First-principles data

formula, symmetry, functional, remark, mixing enthalpy with respect to F-43m TiRuFeGe and F-43m HfRuFeGe [meV/atom]
HfTi2Ru3Fe3Ge3, Imm2, AM05, doubtful: it includes the strain energy of another functional's geometry, 6.423